Computed values

Within PBE, LuScTa2O8 [Cm, No. 8] is found to have an atomic volume of 15 A^3/atom.

Within PBE, RuCoNiGe6 [P3m1] is found to have a near-Fermi-level density of states (DOS, window half-width ≈ 0.4 eV) of 0.476 states/eV per atom.

Within r²SCAN, a (111)-oriented alpha-calcium fluoride surface (film 6.2 angstroms in thickness) is found to have a valence band maximum below the vacuum level of 8.5 eV. Experiment gives CaF2 (Fm-3m) an ionisation energy of 11.96 eV (printed as work function, Fermi energy plus half the gap).

Within PBE0@PBE, an atomically thin sheet of PbSnO2 [P4/nmm, No. 129] (3-layer stack) is found to have a theoretical minimum direct band gap of 3.047 eV.

Within r²SCAN, a neutral niobium-site vacancy (VNb) (site 2 of 2) in HfNb3O8 [R-3m, No. 166] (calculated in a cell of 36 atoms) (remark: doubtful: the average over energy may be far from the value at the Fermi level itself, and can even change the other way) is found to have a near-Fermi-level density of states (DOS, window half-width ≈ 0.4 eV) of 0.432 states/eV per atom.

Within PBE0@PBE, the (11-20) surface of MgZn3S2Se2 [P3m1] (10.0 Å film) is found to have a CBM depth below vacuum of 3.1 eV.

a (110)-oriented TaW surface [Cmme, No. 67] (film 5.2 angstroms in thickness) was studied in PBEsol, where its work function Φ equals 4.2 eV.

a (110)-oriented MgAg2Al surface [Fm-3m, No. 225] (film 4.6 angstroms in thickness) was studied in PBE, where its work function Φ equals 4.1 eV.

Within r²SCAN, Cd9Zn2HgS12 [Cm, No. 8] is found to have a mean nearest-neighbour (NN) distance of zinc for a coordination number of 4 of 2.368 angstrom and a mean nearest-neighbour (NN) distance of mercury for a coordination number of 4 of 2.594 angstrom.

Within r2SCAN+rVV10, a zirconium atom occupying a hafnium lattice site (ZrHf) in Hf2Sn2S7Te [Cm, No. 8] (site fraction 1/4) (remark: doubtful: it includes the strain energy of another functional's geometry) is found to have a ΔE_sub of 0.0 eV.

An arsenic atom occupying a selenium lattice site (AsSe) (site 8 of 9) in Cd10SSe9 [P1, No. 1] (site fraction 1/18) was studied in PBEsol, where its a-axis length equals 4.269 angstrom, its b lattice parameter equals 7.395 angstrom, its unit cell dimension c equals 17.74 angstrom, its average distance from the dopant site to its 4 nearest neighbors equals 2.582 angstrom and its volume change per atom equals -0.128 %.

Pt2CuAl6 [P-3m1] was studied in PET-MAD-S 1.6 (machine-learned potential), where its B0 equals 114 GPa.

Within PBEsol, ZnHg3Te4 [P-43m, No. 215] is found to have an atomic volume of 33 A^3/atom.

An atomically thin sheet of B4P3N was studied in MACE-MPA-0 (machine-learned potential), where its highest Γ-point phonon frequency of the simulation cell equals 776.9 cm⁻¹.

TaRu3 [Pm-3m, No. 221] was studied in PBEsol, where its near-Fermi-level density of states (DOS, window half-width ≈ 0.4 eV) equals 1.086 states/eV per atom.

Within PBE, a (010)-oriented Ga3As2Sb surface [Imm2, No. 44] (film 18.8 angstroms in thickness) is found to have a CBM depth below vacuum of 4.2 eV.